Calculated properties

DFT-r2SCAN predicts that AlPdO2 (space group R-3m, no. 166) has a net moment of 0.0 μB per atom.
r2SCAN+rVV10 gives HgK2As6O15 (space group P3, no. 143) a net moment of 0.0 μB per atom.
DFT-r2SCAN gives PbGe12Si11O48 (space group P1, no. 1) a net moment of 0.0 μB per atom.
DFT-r2SCAN predicts that Mo6CdS8 (space group R-3, no. 148) has a net moment of 0.0 μB per atom.
r2SCAN+rVV10 gives Al2BiSb (space group I-42d) a net moment of 0.0 μB per atom.
DFT-r2SCAN gives La3Sr4Ge13 (space group Cmcm, no. 63) a net moment of 0.0 μB per atom.
r2SCAN+rVV10 predicts that Nd2Cs2Se3S (space group R-3m, no. 166) (remark: 4f moments left out) has a net moment of 0.0 μB per atom.
r2SCAN+rVV10 gives Sr9B8O7N12 (space group Pm, no. 6) a net moment of 0.0 μB per atom.
DFT-r2SCAN predicts that CrVO4-type aluminum phosphate has a net moment of 0.0 μB per atom.
DFT-r2SCAN gives Zn5O4S (space group Cmc21) a net moment of 0.0 μB per atom.
HSEsol predicts that RhCs20As3S16F8 (space group Amm2, no. 38) has a net moment of 0.0 μB per atom.
r2SCAN+rVV10 predicts that VAl2Te4 (space group P-3m1, no. 164) has a net moment of 0.0 μB per atom.
DFT-r2SCAN predicts that Ca3Sc2Ti3O12 (space group Ia-3d) has a net moment of 0.0 μB per atom.
DFT-r2SCAN gives Bi3Ba7KSe3 (space group R3, no. 146) a net moment of 0.0 μB per atom.
DFT-r2SCAN gives ZrPdAu2 (space group Pmmn) a net moment of 0.0 μB per atom.
B3LYP gives Sn12Ge11OsO48 (space group Cmmm, no. 65) (remark: the magnetic order is undecided) a net moment of 0.0 μB per atom.
DFT-HSE06 predicts that HfHgCuNaO4 (space group P2/c, no. 13) has a net moment of 0.0 μB per atom.
r2SCAN+U+rVV10 gives MoCu7Tl23NaBr48 (space group P-1, no. 2) (remark: the magnetic order is undecided) a net moment of 0.0 μB per atom.
DFT-r2SCAN predicts that Zr11ScLiO23 (space group P1, no. 1) has a net moment of 0.0 μB per atom.
DFT-r2SCAN predicts that Sn3VMo3SbO16 (space group P21/m) has a net moment of 0.0 μB per atom.
DFT-r2SCAN predicts that Hf15Ba16TeO48 (space group R3m, no. 160) has a net moment of 0.0 μB per atom.
DFT-r2SCAN predicts that BeK4P2 (space group R-3m, no. 166) has a net moment of 0.0 μB per atom.
r2SCAN+U+rVV10 predicts that Mo2NbNi6SbO17 (space group R3, no. 146) (remark: the magnetic order is undecided) has a net moment of 0.1 μB per atom.
r2SCAN+rVV10 predicts that MgTb18Pb8I18 (space group P-3m1, no. 164) (remark: 4f moments left out; the magnetic order is undecided) has a net moment of 0.0 μB per atom.